HgSe (No. 59), (100) surface, t$_{film}$ = 6.5 Å by DFT (PBEsol) -> E$_{surf}$ 0.2 J/m²